substitutional F at the O site in a-InGaZnO with In:Ga:Zn = 2:2:1 (at an O site originally bonded to In at 2.05 Å, In at 2.13 Å, In at 2.16 Å) was studied in HISS (remark: a learned potential made the glass; not checked against measurements; one site in one model), where its (+/-) defect level below the bottom of the conduction band equals 0.01 eV.
a defect of charge +2 consisting of holes self-trapped as a peroxide in amorphous InGaZnO4 obtained by cooling at 270 kelvin per picosecond (on atoms within a few Å of an O site at the top of the valence band, originally bonded to Zn at 1.95 Å, In at 2.10 Å, Ga at 2.12 Å, Ga at 2.13 Å) was studied in HISS (remark: a learned potential made the glass; not checked against measurements, and a related check on crystals missed; one site in one model; includes a lasting rearrangement of the glass), where its (2+/0) defect level below the bottom of the conduction band equals 2.26 eV and its (2+/0) defect level above the top of the valence band equals 1.13 eV.
Within HISS, Cl on O's site in amorphous In-Ga-Zn oxide (In:Ga:Zn = 1:1:2) (at an O site originally bonded to Ga at 1.90 Å, Zn at 2.08 Å, In at 2.09 Å, Zn at 2.25 Å) (remark: a learned potential made the glass; not checked against measurements; one site in one model; includes a lasting rearrangement of the glass) is found to have a (+/-) defect level below the bottom of the conduction band of -0.33 eV.
Within HSE, Cl on O's site in amorphous In-Ga oxide (In:Ga = 3:1) (at an O site originally bonded to Ga at 1.89 Å, Ga at 1.98 Å, In at 2.15 Å, In at 2.45 Å) (remark: a learned potential made the glass; not checked against measurements; one site in one model; the ion has left its site, so it's more like an interstitial near a neutral vacancy; includes a lasting rearrangement of the glass) is found to have a (+/-) defect level below the bottom of the conduction band of -1.61 eV.
hydrogen interstitial (H_i) in a-In-Ga-Zn-O with In:Ga:Zn = 1:1:4 (mean over samples) was studied in r²SCAN (remark: a learned potential made the glass; not checked against measurements; the RPA puts such levels lower in energy), where its energy below the CB edge at which the formation energies of the most stable +1 site and the most stable -1 site cross (hydride only for charge -1) equals -0.96 eV.
an O vacancy in amorphous In2O3 (180-atom sample no. 3) was studied in DD-PBE0 (remark: a learned potential made the glass; not checked against measurements), where its energy of the conduction band minimum relative to the (+2/0) transition level, between each charge state's most favourable site equals -0.30 eV.
hydrogen interstitial (H_i) in a-In-Ga-Zn-O with In:Ga:Zn = 5:1:6 (mean over samples) was studied in HSE (remark: a learned potential made the glass; not checked against measurements; the RPA puts such levels lower in energy), where its energy below the CB edge at which the formation energies of the most stable +1 site and the most stable -1 site cross (hydride only for charge -1) equals -1.00 eV.
interstitial O in amorphous In-Ga oxide (In:Ga = 1:1) (at a site where it rests at charge 0 as a peroxide ion, with O bonded to In at 2.19 Å, In at 2.24 Å, Ga at 2.33 Å, and O bonded to Ga at 1.87 Å, In at 2.36 Å) was studied in r²SCAN (remark: a learned potential made the glass; not checked against measurements, and a related check on crystals missed; the RPA puts such levels lower in energy; one site in one model), where its (0/2-) defect level below the bottom of the conduction band equals 0.65 eV.
Within DD-PBE0, oxygen interstitial (O_i) in a-In-Ga-Zn-O with In:Ga:Zn = 2:1:2 (at a site where it rests at charge 0 as a peroxide ion, with O bonded to Zn at 1.94 Å, Zn at 1.95 Å, and O bonded to Ga at 1.90 Å, Zn at 2.10 Å) (remark: a learned potential made the glass; not checked against measurements, and a related check on crystals missed; a single hole may be bound too weakly; one site in one model) is found to have a (0/-) defect level below the bottom of the conduction band of 0.38 eV, a (-/2-) defect level below the bottom of the conduction band of 1.66 eV, a (0/-) defect level above the top of the valence band of 2.72 eV and a (-/2-) defect level above the top of the valence band of 1.44 eV.
an O-O dimer formed by self-trapped holes (peroxide, defect charge +2) in an amorphous oxide with cation ratio In:Ga:Zn = 2:1:3 (mean over sites at the top of the valence band) was studied in r²SCAN (remark: a learned potential made the glass; not checked against measurements, and a related check on crystals missed), where its (2+/0) defect level below the bottom of the conduction band equals 1.26 eV and its (2+/0) defect level above the top of the valence band equals -0.16 eV.
an interstitial O2 molecule in amorphous Ga2O3 (at a site beside a void where it rests at charge 0 as a triplet O2 molecule, with O bonded to no metal, and O bonded to no metal) was studied in HSE06 (relaxed in HSE06) (remark: a learned potential made the glass; not checked against measurements, and a related check on crystals missed; one site in one model), where its (0/2-) defect level below the bottom of the conduction band equals 1.13 eV, its (0/-) defect level below the bottom of the conduction band equals 0.37 eV and its (-/2-) defect level below the bottom of the conduction band equals 1.89 eV.
N on O's site in amorphous In-Ga-Zn oxide (In:Ga:Zn = 4:1:1) (at an O site originally bonded to In at 2.12 Å, In at 2.15 Å, In at 2.17 Å, In at 2.20 Å) was studied in HSE (remark: a learned potential made the glass; not checked against measurements, and a related check on crystals missed; the RPA puts such levels lower in energy; one site in one model), where its (+/-) defect level below the bottom of the conduction band equals 0.63 eV.